DFT results

Al2SnSe [I-42d] (+2% biaxial strain in the (110) plane) was studied in PBEsol, where its total energy per atom referenced to zero strain equals 6.633 meV/atom and its mean in-plane stress σ∥ (positive = tensile) equals 1.954 GPa. Within PET-MAD-S 1.6 (machine-learned potential), β-HfMo2O8 [C2/c] (+2% biaxial strain in the (001) plane, other dimensions held) is found to have a total energy per atom referenced to zero strain of 8.051 meV/atom and a mean in-plane stress σ∥ (positive = tensile) of 4.775 GPa. Within PBEsol, CsRbH₄N₂ [Pm] (-3% biaxial strain parallel to (001)) is found to have a total energy per atom referenced to zero strain of 2.379 meV/atom and a mean in-plane stress σ∥ (positive = tensile) of -0.843 GPa. Within SevenNet-0 (machine-learned potential), PtPbBiO₆ [P312] (+2.4% biaxial strain parallel to (0001)) is found to have a total energy per atom referenced to zero strain of 8.704 meV/atom and a mean in-plane stress σ∥ (positive = tensile) of 3.779 GPa. Within Hartree-Fock, γ-Ge3N4 [Fd-3m] (+2% uniaxial strain along [001]) is found to have a total energy per atom referenced to zero strain of 4.399 meV/atom and a uniaxial stress (+ tensile, − compressive) of 7.293 GPa. hexagonal-diamond Ge [P6₃/mmc] (+0.8% biaxial strain parallel to (0001)) was studied in GFN1-xTB (tight binding), where its total energy per atom referenced to zero strain equals 1.342 meV/atom and its mean in-plane stress σ∥ (positive = tensile) equals 1.102 GPa. Within r2SCAN, Cs₂HfBr₅I [I4mm] (uniaxially strained by +1% along [110]) is found to have a total energy per atom referenced to zero strain of 0.141 meV/atom and a uniaxial stress (+ tensile, − compressive) of 0.119 GPa. Sn₂Si₃Ge₃ [Pm] (uniaxially strained by +1% along [001]) was studied in SevenNet-0 (machine-learned potential), where its total energy per atom referenced to zero strain equals 0.383 meV/atom and its uniaxial stress (+ tensile, − compressive) equals 0.494 GPa. Within r2SCAN, SnSiO4 [Cmmm] (+4.5% shear strain between [001] and [010]) is found to have a total energy per atom referenced to zero strain of 5.341 meV/atom and a shear component of the stress tensor of 3.845 GPa. Al7P2As3Sb2 [R3m] (+3% biaxial strain in the (10-10) plane, other dimensions held) was studied in PBEsol, where its total energy per atom referenced to zero strain equals 20.87 meV/atom and its mean in-plane stress σ∥ (positive = tensile) equals 4.391 GPa. Within r2SCAN, Ga₃Al₂AsSb₄ [Imm2] (uniaxially strained by +1.5% along [010]) is found to have a total energy per atom referenced to zero strain of 1.736 meV/atom and a uniaxial stress (+ tensile, − compressive) of 1.323 GPa. Within PET-OMat-S (machine-learned potential), GaAl₄N₅ [Immm] (uniaxially strained by -1.5% along [010]) is found to have a total energy per atom referenced to zero strain of 1.720 meV/atom and a uniaxial stress (+ tensile, − compressive) of -4.422 GPa.